Within r2SCAN + SOC + Boltzmann transport with a constant mean free path, LiPt in P-6m2 (r2SCAN structure) (remark: not checked against measurements) is found to have a transverse orbital magnetoresistance Δρ/ρ (averaged over three axes, with field times mean free path at 100 T nm) of 0.47 %, a transverse orbital magnetoresistance Δρ/ρ (averaged over three axes, with field times mean free path at 1000 T nm) of 14 %, a longitudinal orbital magnetoresistance Δρ/ρ (averaged over three axes, with field times mean free path at 100 T nm) of 0.015 % and a longitudinal orbital magnetoresistance Δρ/ρ (averaged over three axes, with field times mean free path at 1000 T nm) of 0.41 %.
AgCd in Pm-3m, cubic (r2SCAN lattice parameters and atomic positions) was studied in r2SCAN + SOC + Boltzmann transport with a constant mean free path (remark: not checked against measurements; the lattice has imaginary phonons at 295 K in one or more functionals), where its transverse orbital magnetoresistance Δρ/ρ (averaged over three axes, with field times mean free path at 100 T nm) equals 0.76 %, its transverse orbital magnetoresistance Δρ/ρ (averaged over three axes, with field times mean free path at 1000 T nm) equals 18 %, its longitudinal orbital magnetoresistance Δρ/ρ (averaged over three axes, with field times mean free path at 100 T nm) equals 0.18 % and its longitudinal orbital magnetoresistance Δρ/ρ (averaged over three axes, with field times mean free path at 1000 T nm) equals 6.7 %.
ZrReSi in P-62m, hexagonal (r2SCAN lattice parameters and atomic positions) was studied in PBEsol + Boltzmann transport with a constant mean free path (remark: not checked against measurements), where its transverse orbital magnetoresistance Δρ/ρ (averaged over three axes, with field times mean free path at 100 T nm) equals 1.6 %, its transverse orbital magnetoresistance Δρ/ρ (averaged over three axes, with field times mean free path at 1000 T nm) equals 37 %, its longitudinal orbital magnetoresistance Δρ/ρ (averaged over three axes, with field times mean free path at 100 T nm) equals 0.69 % and its longitudinal orbital magnetoresistance Δρ/ρ (averaged over three axes, with field times mean free path at 1000 T nm) equals 9.4 %.
YB$_{4}$ (yttrium tetraboride) in P4/mbm, tetragonal (r2SCAN lattice parameters and atomic positions) was studied in PBEsol + Boltzmann transport with a constant mean free path (remark: not checked against measurements), where its transverse orbital magnetoresistance Δρ/ρ (averaged over three axes, with field times mean free path at 100 T nm) equals 3.7 %, its transverse orbital magnetoresistance Δρ/ρ (averaged over three axes, with field times mean free path at 1000 T nm) equals 110 %, its longitudinal orbital magnetoresistance Δρ/ρ (averaged over three axes, with field times mean free path at 100 T nm) equals 1.8 % and its longitudinal orbital magnetoresistance Δρ/ρ (averaged over three axes, with field times mean free path at 1000 T nm) equals 27 %.
Within r2SCAN + SOC + Boltzmann transport with a constant mean free path, CsK$_{2}$ in P6$_{3}$/mmc, hexagonal (r2SCAN lattice parameters and atomic positions) (remark: not checked against measurements) is found to have a transverse orbital magnetoresistance Δρ/ρ (averaged over three axes, with field times mean free path at 100 T nm) of 7.4 %, a transverse orbital magnetoresistance Δρ/ρ (averaged over three axes, with field times mean free path at 1000 T nm) of 130 %, a longitudinal orbital magnetoresistance Δρ/ρ (averaged over three axes, with field times mean free path at 100 T nm) of 2.9 % and a longitudinal orbital magnetoresistance Δρ/ρ (averaged over three axes, with field times mean free path at 1000 T nm) of 34 %.
Within LAK + Boltzmann transport with a constant mean free path, antiperovskite Sc$_{3}$PbB (r2SCAN lattice parameters and atomic positions) (remark: not checked against measurements) is found to have a transverse orbital magnetoresistance Δρ/ρ (averaged over three axes, with field times mean free path at 100 T nm) of 8.3 %, a transverse orbital magnetoresistance Δρ/ρ (averaged over three axes, with field times mean free path at 1000 T nm) of 170 %, a longitudinal orbital magnetoresistance Δρ/ρ (averaged over three axes, with field times mean free path at 100 T nm) of 4.2 % and a longitudinal orbital magnetoresistance Δρ/ρ (averaged over three axes, with field times mean free path at 1000 T nm) of 43 %.
Within PBEsol + Boltzmann transport with a constant mean free path, L12 ScRh$_{3}$ (r2SCAN lattice parameters and atomic positions) (remark: not checked against measurements) is found to have a transverse orbital magnetoresistance Δρ/ρ (averaged over three axes, with field times mean free path at 100 T nm) of 1.2 %, a transverse orbital magnetoresistance Δρ/ρ (averaged over three axes, with field times mean free path at 1000 T nm) of 36 %, a longitudinal orbital magnetoresistance Δρ/ρ (averaged over three axes, with field times mean free path at 100 T nm) of 0.48 % and a longitudinal orbital magnetoresistance Δρ/ρ (averaged over three axes, with field times mean free path at 1000 T nm) of 6.1 %.
Within LAK + Boltzmann transport with a constant mean free path, HfSb in Cmcm, orthorhombic (structure optimized with r2SCAN, axes chosen so that c > b > a) (remark: not checked against measurements) is found to have a transverse orbital magnetoresistance Δρ/ρ (averaged over three axes, with field times mean free path at 100 T nm) of 1.2 %, a transverse orbital magnetoresistance Δρ/ρ (averaged over three axes, with field times mean free path at 1000 T nm) of 36 %, a longitudinal orbital magnetoresistance Δρ/ρ (averaged over three axes, with field times mean free path at 100 T nm) of 0.37 % and a longitudinal orbital magnetoresistance Δρ/ρ (averaged over three axes, with field times mean free path at 1000 T nm) of 9.0 %.
Hf$_{2}$CuSi$_{4}$ in Cmcm, orthorhombic (r2SCAN-relaxed structure, c < a < b) was studied in PBEsol + Boltzmann transport with a constant mean free path (remark: not checked against measurements), where its transverse orbital magnetoresistance Δρ/ρ (averaged over three axes, with field times mean free path at 100 T nm) equals 3.5 %, its transverse orbital magnetoresistance Δρ/ρ (averaged over three axes, with field times mean free path at 1000 T nm) equals 92 %, its longitudinal orbital magnetoresistance Δρ/ρ (averaged over three axes, with field times mean free path at 100 T nm) equals 1.5 % and its longitudinal orbital magnetoresistance Δρ/ρ (averaged over three axes, with field times mean free path at 1000 T nm) equals 22 %.
CsCl-type YAl (r2SCAN lattice parameters and atomic positions) was studied in HSE06 + Boltzmann transport with a constant mean free path (remark: not checked against measurements), where its transverse orbital magnetoresistance Δρ/ρ (averaged over three axes, with field times mean free path at 100 T nm) equals 0.66 %, its transverse orbital magnetoresistance Δρ/ρ (averaged over three axes, with field times mean free path at 1000 T nm) equals 39 %, its longitudinal orbital magnetoresistance Δρ/ρ (averaged over three axes, with field times mean free path at 100 T nm) equals 0.073 % and its longitudinal orbital magnetoresistance Δρ/ρ (averaged over three axes, with field times mean free path at 1000 T nm) equals 1.1 %.
Ta$_{2}$V$_{3}$Si in P6$_{3}$/mmc, hexagonal (r2SCAN lattice parameters and atomic positions) was studied in r2SCAN + SOC + Boltzmann transport with a constant mean free path (remark: not checked against measurements), where its transverse orbital magnetoresistance Δρ/ρ (averaged over three axes, with field times mean free path at 100 T nm) equals 3.0 %, its transverse orbital magnetoresistance Δρ/ρ (averaged over three axes, with field times mean free path at 1000 T nm) equals 59 %, its longitudinal orbital magnetoresistance Δρ/ρ (averaged over three axes, with field times mean free path at 100 T nm) equals 0.98 % and its longitudinal orbital magnetoresistance Δρ/ρ (averaged over three axes, with field times mean free path at 1000 T nm) equals 20 %.
Within LAK + Boltzmann transport with a constant mean free path, ZrIrSn in P-62c, hexagonal (r2SCAN lattice parameters and atomic positions) (remark: not checked against measurements) is found to have a transverse orbital magnetoresistance Δρ/ρ (averaged over three axes, with field times mean free path at 100 T nm) of 1.3 %, a transverse orbital magnetoresistance Δρ/ρ (averaged over three axes, with field times mean free path at 1000 T nm) of 55 %, a longitudinal orbital magnetoresistance Δρ/ρ (averaged over three axes, with field times mean free path at 100 T nm) of 0.50 % and a longitudinal orbital magnetoresistance Δρ/ρ (averaged over three axes, with field times mean free path at 1000 T nm) of 16 %.
Ba$_{3}$Rh$_{4}$Ge$_{16}$ in I4/mmm, tetragonal (r2SCAN lattice parameters and atomic positions) was studied in HSE06 + Boltzmann transport with a constant mean free path (remark: not checked against measurements), where its transverse orbital magnetoresistance Δρ/ρ (averaged over three axes, with field times mean free path at 100 T nm) equals 7.7 %, its transverse orbital magnetoresistance Δρ/ρ (averaged over three axes, with field times mean free path at 1000 T nm) equals 150 %, its longitudinal orbital magnetoresistance Δρ/ρ (averaged over three axes, with field times mean free path at 100 T nm) equals 3.1 % and its longitudinal orbital magnetoresistance Δρ/ρ (averaged over three axes, with field times mean free path at 1000 T nm) equals 36 %.
Within r2SCAN + SOC + Boltzmann transport with a constant mean free path, NbPtGe in Pnma, orthorhombic (r2SCAN-relaxed structure, b < a < c) (remark: not checked against measurements) is found to have a transverse orbital magnetoresistance Δρ/ρ (averaged over three axes, with field times mean free path at 100 T nm) of 3.8 %, a transverse orbital magnetoresistance Δρ/ρ (averaged over three axes, with field times mean free path at 1000 T nm) of 89 %, a longitudinal orbital magnetoresistance Δρ/ρ (averaged over three axes, with field times mean free path at 100 T nm) of 1.5 % and a longitudinal orbital magnetoresistance Δρ/ρ (averaged over three axes, with field times mean free path at 1000 T nm) of 27 %.
ScPdZn in Cmcm, orthorhombic (structure optimized with r2SCAN, axes chosen so that b > c > a) was studied in r2SCAN + SOC + Boltzmann transport with a constant mean free path (remark: not checked against measurements), where its transverse orbital magnetoresistance Δρ/ρ (averaged over three axes, with field times mean free path at 100 T nm) equals 2.6 %, its transverse orbital magnetoresistance Δρ/ρ (averaged over three axes, with field times mean free path at 1000 T nm) equals 48 %, its longitudinal orbital magnetoresistance Δρ/ρ (averaged over three axes, with field times mean free path at 100 T nm) equals 0.89 % and its longitudinal orbital magnetoresistance Δρ/ρ (averaged over three axes, with field times mean free path at 1000 T nm) equals 17 %.
Within LAK + Boltzmann transport with a constant mean free path, Heusler ScPd2Sn in Fm-3m (r2SCAN structure) (remark: not checked against measurements) is found to have a transverse orbital magnetoresistance Δρ/ρ (averaged over three axes, with field times mean free path at 100 T nm) of 0.97 %, a transverse orbital magnetoresistance Δρ/ρ (averaged over three axes, with field times mean free path at 1000 T nm) of 30 %, a longitudinal orbital magnetoresistance Δρ/ρ (averaged over three axes, with field times mean free path at 100 T nm) of 0.66 % and a longitudinal orbital magnetoresistance Δρ/ρ (averaged over three axes, with field times mean free path at 1000 T nm) of 20 %.
SrGaGe in P6$_{3}$/mmc, hexagonal (r2SCAN lattice parameters and atomic positions) was studied in LAK + Boltzmann transport with a constant mean free path (remark: not checked against measurements), where its transverse orbital magnetoresistance Δρ/ρ (averaged over three axes, with field times mean free path at 100 T nm) equals 0.67 %, its transverse orbital magnetoresistance Δρ/ρ (averaged over three axes, with field times mean free path at 1000 T nm) equals 30 %, its longitudinal orbital magnetoresistance Δρ/ρ (averaged over three axes, with field times mean free path at 100 T nm) equals 0.26 % and its longitudinal orbital magnetoresistance Δρ/ρ (averaged over three axes, with field times mean free path at 1000 T nm) equals 11 %.
Within LAK + Boltzmann transport with a constant mean free path, Mg$_{2}$Ru$_{5}$B$_{4}$ in Pbam, orthorhombic (r2SCAN-relaxed structure, c < a < b) (remark: not checked against measurements) is found to have a transverse orbital magnetoresistance Δρ/ρ (averaged over three axes, with field times mean free path at 100 T nm) of 2.8 %, a transverse orbital magnetoresistance Δρ/ρ (averaged over three axes, with field times mean free path at 1000 T nm) of 53 %, a longitudinal orbital magnetoresistance Δρ/ρ (averaged over three axes, with field times mean free path at 100 T nm) of 0.91 % and a longitudinal orbital magnetoresistance Δρ/ρ (averaged over three axes, with field times mean free path at 1000 T nm) of 16 %.
Within HSE06 + Boltzmann transport with a constant mean free path, Heusler ScCu$_{2}$In in Fm-3m, cubic (r2SCAN lattice parameters and atomic positions) (remark: not checked against measurements) is found to have a transverse orbital magnetoresistance Δρ/ρ (averaged over three axes, with field times mean free path at 100 T nm) of 1.3 %, a transverse orbital magnetoresistance Δρ/ρ (averaged over three axes, with field times mean free path at 1000 T nm) of 48 %, a longitudinal orbital magnetoresistance Δρ/ρ (averaged over three axes, with field times mean free path at 100 T nm) of 0.80 % and a longitudinal orbital magnetoresistance Δρ/ρ (averaged over three axes, with field times mean free path at 1000 T nm) of 13 %.
Within HSE06 + Boltzmann transport with a constant mean free path, LaOs$_{2}$ in P6$_{3}$/mmc, hexagonal (r2SCAN lattice parameters and atomic positions) (remark: not checked against measurements) is found to have a transverse orbital magnetoresistance Δρ/ρ (averaged over three axes, with field times mean free path at 100 T nm) of 2.9 %, a transverse orbital magnetoresistance Δρ/ρ (averaged over three axes, with field times mean free path at 1000 T nm) of 61 %, a longitudinal orbital magnetoresistance Δρ/ρ (averaged over three axes, with field times mean free path at 100 T nm) of 1.0 % and a longitudinal orbital magnetoresistance Δρ/ρ (averaged over three axes, with field times mean free path at 1000 T nm) of 13 %.
Within r2SCAN + SOC + Boltzmann transport with a constant mean free path, Lu$_{4}$C$_{7}$ in P2$_{1}$/c, monoclinic (structure optimized with r2SCAN, axes chosen so that b > c > a) (remark: not checked against measurements; its Fermi surface is small, so slight doping could change this greatly; it has a gap, or nearly one, in some functional, so may be no metal) is found to have a transverse orbital magnetoresistance Δρ/ρ (averaged over three axes, with field times mean free path at 100 T nm) of 2.1 %, a transverse orbital magnetoresistance Δρ/ρ (averaged over three axes, with field times mean free path at 1000 T nm) of 120 %, a longitudinal orbital magnetoresistance Δρ/ρ (averaged over three axes, with field times mean free path at 100 T nm) of 0.33 % and a longitudinal orbital magnetoresistance Δρ/ρ (averaged over three axes, with field times mean free path at 1000 T nm) of 2.3 %.
Within r2SCAN + SOC + Boltzmann transport with a constant mean free path, BaPtAs$_{2}$ in Cmcm, orthorhombic (r2SCAN-relaxed structure, c < a < b) (remark: not checked against measurements) is found to have a transverse orbital magnetoresistance Δρ/ρ (averaged over three axes, with field times mean free path at 100 T nm) of 2.1 %, a transverse orbital magnetoresistance Δρ/ρ (averaged over three axes, with field times mean free path at 1000 T nm) of 59 %, a longitudinal orbital magnetoresistance Δρ/ρ (averaged over three axes, with field times mean free path at 100 T nm) of 1.0 % and a longitudinal orbital magnetoresistance Δρ/ρ (averaged over three axes, with field times mean free path at 1000 T nm) of 23 %.
Heusler Cu2ZrAl in Fm-3m (r2SCAN structure) was studied in LAK + Boltzmann transport with a constant mean free path (remark: not checked against measurements), where its transverse orbital magnetoresistance Δρ/ρ (averaged over three axes, with field times mean free path at 100 T nm) equals 0.18 %, its transverse orbital magnetoresistance Δρ/ρ (averaged over three axes, with field times mean free path at 1000 T nm) equals 11 %, its longitudinal orbital magnetoresistance Δρ/ρ (averaged over three axes, with field times mean free path at 100 T nm) equals 0.26 % and its longitudinal orbital magnetoresistance Δρ/ρ (averaged over three axes, with field times mean free path at 1000 T nm) equals 14 %.
Within HSE06 + Boltzmann transport with a constant mean free path, Mg$_{3}$Au in P6$_{3}$/mmc, hexagonal (r2SCAN lattice parameters and atomic positions) (remark: not checked against measurements) is found to have a transverse orbital magnetoresistance Δρ/ρ (averaged over three axes, with field times mean free path at 100 T nm) of 1.9 %, a transverse orbital magnetoresistance Δρ/ρ (averaged over three axes, with field times mean free path at 1000 T nm) of 39 %, a longitudinal orbital magnetoresistance Δρ/ρ (averaged over three axes, with field times mean free path at 100 T nm) of 0.76 % and a longitudinal orbital magnetoresistance Δρ/ρ (averaged over three axes, with field times mean free path at 1000 T nm) of 12 %.
CaNiN (calcium nickel nitride) in P4$_{2}$/mmc, tetragonal (r2SCAN lattice parameters and atomic positions) was studied in r2SCAN + Boltzmann transport with a constant mean free path (remark: not checked against measurements), where its transverse orbital magnetoresistance Δρ/ρ (averaged over three axes, with field times mean free path at 100 T nm) equals 0.94 %, its transverse orbital magnetoresistance Δρ/ρ (averaged over three axes, with field times mean free path at 1000 T nm) equals 28 %, its longitudinal orbital magnetoresistance Δρ/ρ (averaged over three axes, with field times mean free path at 100 T nm) equals 0.42 % and its longitudinal orbital magnetoresistance Δρ/ρ (averaged over three axes, with field times mean free path at 1000 T nm) equals 4.8 %.
Ca$_{2}$Pt$_{2}$Cd in Immm, orthorhombic (structure optimized with r2SCAN, axes chosen so that c > b > a) was studied in r2SCAN + Boltzmann transport with a constant mean free path (remark: not checked against measurements), where its transverse orbital magnetoresistance Δρ/ρ (averaged over three axes, with field times mean free path at 100 T nm) equals 0.77 %, its transverse orbital magnetoresistance Δρ/ρ (averaged over three axes, with field times mean free path at 1000 T nm) equals 26 %, its longitudinal orbital magnetoresistance Δρ/ρ (averaged over three axes, with field times mean free path at 100 T nm) equals 0.28 % and its longitudinal orbital magnetoresistance Δρ/ρ (averaged over three axes, with field times mean free path at 1000 T nm) equals 7.7 %.
Within PBEsol + Boltzmann transport with a constant mean free path, Y2MgGe2 in P4/mbm (r2SCAN structure) (remark: not checked against measurements) is found to have a transverse orbital magnetoresistance Δρ/ρ (averaged over three axes, with field times mean free path at 100 T nm) of 2.2 %, a transverse orbital magnetoresistance Δρ/ρ (averaged over three axes, with field times mean free path at 1000 T nm) of 59 %, a longitudinal orbital magnetoresistance Δρ/ρ (averaged over three axes, with field times mean free path at 100 T nm) of 1.1 % and a longitudinal orbital magnetoresistance Δρ/ρ (averaged over three axes, with field times mean free path at 1000 T nm) of 18 %.
Within HSE06 + Boltzmann transport with a constant mean free path, A15 Mo$_{3}$Sn (r2SCAN lattice parameters and atomic positions) (remark: not checked against measurements) is found to have a transverse orbital magnetoresistance Δρ/ρ (averaged over three axes, with field times mean free path at 100 T nm) of 1.3 %, a transverse orbital magnetoresistance Δρ/ρ (averaged over three axes, with field times mean free path at 1000 T nm) of 29 %, a longitudinal orbital magnetoresistance Δρ/ρ (averaged over three axes, with field times mean free path at 100 T nm) of 0.24 % and a longitudinal orbital magnetoresistance Δρ/ρ (averaged over three axes, with field times mean free path at 1000 T nm) of 3.2 %.
CaRu2P2 in I4/mmm (r2SCAN structure) was studied in PBEsol + Boltzmann transport with a constant mean free path (remark: not checked against measurements), where its transverse orbital magnetoresistance Δρ/ρ (averaged over three axes, with field times mean free path at 100 T nm) equals 0.38 %, its transverse orbital magnetoresistance Δρ/ρ (averaged over three axes, with field times mean free path at 1000 T nm) equals 15 %, its longitudinal orbital magnetoresistance Δρ/ρ (averaged over three axes, with field times mean free path at 100 T nm) equals 0.14 % and its longitudinal orbital magnetoresistance Δρ/ρ (averaged over three axes, with field times mean free path at 1000 T nm) equals 6.1 %.
Within r2SCAN + Boltzmann transport with a constant mean free path, C15 LaRh2 in Fd-3m (r2SCAN structure) (remark: not checked against measurements) is found to have a transverse orbital magnetoresistance Δρ/ρ (averaged over three axes, with field times mean free path at 100 T nm) of 1.8 %, a transverse orbital magnetoresistance Δρ/ρ (averaged over three axes, with field times mean free path at 1000 T nm) of 52 %, a longitudinal orbital magnetoresistance Δρ/ρ (averaged over three axes, with field times mean free path at 100 T nm) of 0.57 % and a longitudinal orbital magnetoresistance Δρ/ρ (averaged over three axes, with field times mean free path at 1000 T nm) of 9.4 %.
B2 LiTl (r2SCAN lattice parameters and atomic positions) was studied in r2SCAN + Boltzmann transport with a constant mean free path (remark: not checked against measurements), where its transverse orbital magnetoresistance Δρ/ρ (averaged over three axes, with field times mean free path at 100 T nm) equals 0.96 %, its transverse orbital magnetoresistance Δρ/ρ (averaged over three axes, with field times mean free path at 1000 T nm) equals 28 %, its longitudinal orbital magnetoresistance Δρ/ρ (averaged over three axes, with field times mean free path at 100 T nm) equals 0.57 % and its longitudinal orbital magnetoresistance Δρ/ρ (averaged over three axes, with field times mean free path at 1000 T nm) equals 16 %.
Within PBEsol + Boltzmann transport with a constant mean free path, LaPd$_{2}$Sb$_{2}$ in P4/nmm, tetragonal (r2SCAN lattice parameters and atomic positions) (remark: not checked against measurements) is found to have a transverse orbital magnetoresistance Δρ/ρ (averaged over three axes, with field times mean free path at 100 T nm) of 4.0 %, a transverse orbital magnetoresistance Δρ/ρ (averaged over three axes, with field times mean free path at 1000 T nm) of 78 %, a longitudinal orbital magnetoresistance Δρ/ρ (averaged over three axes, with field times mean free path at 100 T nm) of 1.8 % and a longitudinal orbital magnetoresistance Δρ/ρ (averaged over three axes, with field times mean free path at 1000 T nm) of 21 %.